Computed values

Ag2MgGeTe4 (I-4), element: Te | r²SCAN, initial state alone | average tellurium 3d5/2 XPS binding energy (initial-state estimate): 571.59 eV | site-to-site spread (max − min) of Te 3d5/2 binding energies in the initial-state approximation: 0.00 eV